Computed values

Within r²SCAN+SOC, a neutral native Cd interstitial in CdZn$_{7}$S$_{6}$Te$_{2}$ (space group Cm) (32-atom supercell) is found to have a theoretical maximum gap around the Fermi energy of 0.813 eV and a theoretical HOMO-LUMO gap of 0.813 eV.
Within DFT (LDA), a HfO$_{2}$(110) slab (space group C2/m) (8.9 Å thick film) (remark: doubtful: it includes the strain energy of another functional's geometry) is found to have an E$_{surf}$ of 1.09 J/m2.
Within DFT (PBEsol), VNi$_{8}$ (space group I4/mmm) is found to have a volume per atom of 10.5 Å³/atom.
Within rev-vdW-DF2, SrCa$_{3}$Rh (space group R$\bar{3}$m) is found to have a density of states within about 0.4 eV of the Fermi energy of 0.727 states/eV per atom.
Cd2SnS4 (space group I-4) was studied in HLE16, where its electron band mass equals 0.41 mₑ.
Within MS-PBEl, a cubic Rb$_{3}$Bi(110) slab (space group Fm$\bar{3}$m) (15.8 Å thick film) is found to have an electron affinity (EA) of 2.19 eV.
Within DFT (r2SCAN), Sc$_{3}$Fe$_{2}$Cu (space group P4/mmm) (remark: doubtful: the average over energy may be far from the value at the Fermi level itself, and can even change the other way) is found to have a density of states within about 0.4 eV of the Fermi energy of 0.760 states/eV per atom.
Within r²SCAN+D3(BJ), Zr2TaSe6 (space group C2/m) is found to have an average layer spacing d$_{avg}$ of 6.339 Å.
Within hybrid DFT (HSE06), VW3Co4Ge4 (space group Pm) is found to have a density of states within about 0.4 eV of the Fermi energy of 0.348 states/eV per atom and a mixing energy relative to VCoGe and WCoGe in the Pnma structure of -12.76 meV/atom.
A Ni dopant on an Al site in Ti$_{3}$AlC$_{2}$ (space group P6$_{3}$/mmc) (1 in every 8 substituted) was studied in DFT (PBEsol), where its energy of substitution equals 1.50 eV.
Within DFT (r2SCAN), Bi substituting for S (site 2 of 6) in Hg2Zn5S6Te (space group R3m) (1 in 18) (remark: doubtful: the moment doesn't fit the electron count, so bands are partly filled on this k-mesh) is found to have a net spin magnetisation per cell of 0.558 μ_B and a largest atomic spin magnetic moment of 0.123 μ_B.
Within DFT (LDA), a Ca$_{2}$CdBi$_{2}$(100) slab (space group Cmc2$_{1}$) (9.5 Å thick film) is found to have an electron affinity (EA) of 3.90 eV.